DFT results

| crystal | space group | system | theory | remark | result |
|---|---|---|---|---|---|
| single Ta adatom on a free-standing pristine 1H-MoS2 monolayer | - | - | RPBE on r²SCAN+rVV10 geometries | the same calculation in r2SCAN+rVV10 missed its lab check; a lower state that displaces an atom of the sheet isn't counted | E_b at the lowest-energy site, relative to the free atom (positive = bound) 2.53 eV |
| Al | Fm-3m | Ti on one Al site paired with S displaced from the center of a second, vacant Al site, supercell of 108 sites, pair distance 4.29 Å, ideal sites 3.99 Å apart, no shared host neighbours, S with 3 neighbouring Al | RPBE on rescaled r²SCAN geometries | the same calculation in r2SCAN missed its lab check on indium's pairs in Cu and Ag; takes r2SCAN's k-mesh correction, which is too large for this functional; may include binding to the vacancy beside S; the interaction reaches far, so further shells and periodic images may matter | E_bind (> 0 attractive, < 0 repulsive) 0.183 eV |
| single Ir atom on freestanding 1T-HfSe2 monolayer with two Se vacancies at nearest sites on opposite faces | - | - | r²SCAN+rVV10 | this method missed its lab check; the empty opening is metastable | E_b at the lowest-energy site, relative to the free atom (positive = bound) 8.63 eV; saddle-point energy for permeation relative to the free atom -7.12 eV; E_f at the lowest-energy site (μ_Ir = bulk Ir) -1.05 eV; E_TS for penetration vs. bulk Ir 0.47 eV; energy at the most stable site relative to an adatom on the pristine sheet -3.75 eV; energy relative to an adatom on the pristine sheet at the transition state for passing through -2.24 eV |
| single Ni atom on free-standing monolayer 1H-MoTe2 with one Te of the top layer substituted by O | - | - | HSE06+rVV10 on r²SCAN+rVV10 geometries | the same calculation in r2SCAN+rVV10 missed its lab check | E_b at the lowest-energy site, relative to the free atom (positive = bound) 2.48 eV; saddle-point energy for permeation relative to the free atom -1.75 eV |
| one Cs atom on defect-free freestanding single-layer 1T-HfSe2 | - | - | HSE06+rVV10 on r²SCAN+rVV10 geometries | the same calculation in r2SCAN+rVV10 missed its lab check | E_b at the lowest-energy site, relative to the free atom (positive = bound) 2.80 eV |
| single Pt atom on free-standing graphene with a six-atom vacancy (one ring removed) whose 6 edge atoms are substituted by N | - | - | rev-vdW-DF2 on r²SCAN+rVV10 geometries | the same calculation in r2SCAN+rVV10 missed its lab check | E_b at the lowest-energy site, relative to the free atom (positive = bound) 4.13 eV; energy at the most stable site relative to an adatom on the pristine sheet -2.28 eV |
| single Al atom on free-standing ML 1H-MoS2 with one empty S column | - | - | rev-vdW-DF2 on r²SCAN+rVV10 geometries | the same calculation in r2SCAN+rVV10 missed its lab check | E_b at the lowest-energy site, relative to the free atom (positive = bound) 2.22 eV; saddle-point energy for permeation relative to the free atom 0.18 eV; energy at the most stable site relative to an adatom on the pristine sheet -0.72 eV; energy relative to an adatom on the pristine sheet at the transition state for passing through 1.67 eV |
| free-standing monolayer 1T-PtSe2 with one Pt vacancy and one adsorbed K atom | - | - | rev-vdW-DF2 on r²SCAN+rVV10 geometries | the same calculation in r2SCAN+rVV10 missed its lab check; a much deeper state that heals the lattice may be missing | E_b at the lowest-energy site, relative to the free atom (positive = bound) 2.58 eV; energy at the most stable site relative to an adatom on the pristine sheet -0.80 eV |
| one Au atom on free-standing graphene with a single C vacancy under 6% biaxial tensile strain | - | - | rev-vdW-DF2 on r²SCAN+rVV10 geometries | the same calculation in r2SCAN+rVV10 missed its lab check | E_b at the lowest-energy site, relative to the free atom (positive = bound) 4.05 eV; saddle-point energy for permeation relative to the free atom -3.35 eV; energy at the most stable site relative to an adatom on the pristine sheet -3.54 eV; energy relative to an adatom on the pristine sheet at the transition state for passing through -2.84 eV |
| Ru | P63/mmc | interstitial C paired with Al substituting for Ru, 96-site supercell, pair separation 4.51 Å, 1 common host neighbor, C coordinated by 6 Ru | r²SCAN | not checked against measurements; the interaction reaches far, so further shells and periodic images may matter | E_bind (> 0 attractive, < 0 repulsive) 0.103 eV |
| lone Se atom on a single substrate-free layer of pristine 2D h-BN | - | - | r²SCAN+rVV10 | barely checked against measurements | E_b (most stable site, vs. free atom, positive when bound) 0.45 eV |
| one Au atom on free-standing monolayer 1H-WS2 with O in place of one S of the upper face | - | - | r²SCAN+rVV10 | this method missed its lab check | E_b at the lowest-energy site, relative to the free atom (positive = bound) 0.96 eV; saddle-point energy for permeation relative to the free atom 5.84 eV; E_f at the lowest-energy site (μ_Au = bulk Au) 2.85 eV; E_TS for penetration vs. bulk Au 9.65 eV; energy at the most stable site relative to an adatom on the pristine sheet 0.00 eV; energy relative to an adatom on the pristine sheet at the transition state for passing through 6.80 eV |
| one iridium atom on an unsupported 1H-WSe2 monolayer with two neighbouring columns of selenium removed | - | - | HSE06+rVV10 on r²SCAN+rVV10 geometries | the same calculation in r2SCAN+rVV10 missed its lab check | E_b at the lowest-energy site, relative to the free atom (positive = bound) 6.52 eV; energy at the most stable site relative to an adatom on the pristine sheet -4.01 eV |
| one Li atom on free-standing monolayer 1H-WS2 with two neighbouring empty S columns | - | - | r²SCAN+rVV10 | this method missed its lab check | E_b at the lowest-energy site, relative to the free atom (positive = bound) 2.77 eV; E_f at the lowest-energy site (μ_Li = bulk Li) -1.15 eV; energy at the most stable site relative to an adatom on the pristine sheet -1.32 eV |
| single In adatom on a free-standing pristine 1H-MoS2 monolayer | - | - | r²SCAN+rVV10 | this method missed its lab check | E_b at the lowest-energy site, relative to the free atom (positive = bound) 1.40 eV; saddle-point energy for permeation relative to the free atom 5.47 eV; E_f at the lowest-energy site (μ_In = bulk In) 1.24 eV; E_TS for penetration vs. bulk In 8.12 eV |
| one K atom on free-standing monolayer 1H-MoS2 with a vacancy of one Mo and three of its S neighbours (cut from the upper face) | - | - | rev-vdW-DF2 on r²SCAN+rVV10 geometries | the same calculation in r2SCAN+rVV10 missed its lab check | E_b at the lowest-energy site, relative to the free atom (positive = bound) 2.71 eV; saddle-point energy for permeation relative to the free atom 0.70 eV; energy at the most stable site relative to an adatom on the pristine sheet -1.09 eV; energy relative to an adatom on the pristine sheet at the transition state for passing through 2.32 eV |
| single Ru atom on free-standing monolayer 1H-MoS2 with one S of the top layer substituted by O | - | - | rev-vdW-DF2 on r²SCAN+rVV10 geometries | the same calculation in r2SCAN+rVV10 missed its lab check | E_b at the lowest-energy site, relative to the free atom (positive = bound) 3.21 eV; saddle-point energy for permeation relative to the free atom -0.26 eV; energy at the most stable site relative to an adatom on the pristine sheet -0.01 eV; energy relative to an adatom on the pristine sheet at the transition state for passing through 2.93 eV |
| single Cd atom on free-standing ML 1H-WS2 with one empty S column | - | - | RPBE on r²SCAN+rVV10 geometries | the same calculation in r2SCAN+rVV10 missed its lab check | E_b at the lowest-energy site, relative to the free atom (positive = bound) -0.18 eV; saddle-point energy for permeation relative to the free atom 6.28 eV; energy at the most stable site relative to an adatom on the pristine sheet 0.03 eV; energy relative to an adatom on the pristine sheet at the transition state for passing through 6.13 eV |
| one cobalt atom on an unsupported, defect-free monolayer of InSe | - | - | RPBE on r²SCAN+rVV10 geometries | the same calculation in r2SCAN+rVV10 missed its lab check | E_b at the lowest-energy site, relative to the free atom (positive = bound) 2.59 eV; saddle-point energy for permeation relative to the free atom -1.46 eV |
| single Zn atom on free-standing monolayer 1H-WS2 with a V_WS6 vacancy complex (one W and its six S neighbours missing) | - | - | r²SCAN+rVV10 | this method missed its lab check; the empty opening is metastable | E_b at the lowest-energy site, relative to the free atom (positive = bound) 4.28 eV; E_f at the lowest-energy site (μ_Zn = bulk Zn) -2.59 eV; energy at the most stable site relative to an adatom on the pristine sheet -4.11 eV |
| single Rh atom on free-standing monolayer 1H-MoS2 with a V_MoS6 vacancy complex (one Mo and its six S neighbours missing) | - | - | HSE06+rVV10 on r²SCAN+rVV10 geometries | the same calculation in r2SCAN+rVV10 missed its lab check; includes a lasting relaxation of the sheet; the empty opening is metastable | E_b at the lowest-energy site, relative to the free atom (positive = bound) 6.65 eV; energy at the most stable site relative to an adatom on the pristine sheet -4.01 eV |
| one K atom on free-standing graphene with a divacancy rebuilt as three pentagons and three heptagons | - | - | HSE06+rVV10 on r²SCAN+rVV10 geometries | the same calculation in r2SCAN+rVV10 missed its lab check | E_b at the lowest-energy site, relative to the free atom (positive = bound) 2.68 eV; saddle-point energy for permeation relative to the free atom 9.66 eV; energy at the most stable site relative to an adatom on the pristine sheet -1.34 eV; energy relative to an adatom on the pristine sheet at the transition state for passing through 11.00 eV |
| Cu | Fm-3m | C-H interstitial pair, cell with 108 lattice sites, solute–solute distance 3.63 Å, 1 bridging host atom, C 6-fold and H 6-fold coordinated to Cu | r²SCAN | not checked against measurements | E_bind (> 0 attractive, < 0 repulsive) -0.010 eV |
| one Li atom on free-standing pristine monolayer h-BN, at 2% biaxial tension | - | - | r²SCAN+rVV10 | this method missed its lab check | E_b at the lowest-energy site, relative to the free atom (positive = bound) 0.15 eV; saddle-point energy for permeation relative to the free atom 5.84 eV; E_f at the lowest-energy site (μ_Li = bulk Li) 1.47 eV; E_TS for penetration vs. bulk Li 7.46 eV |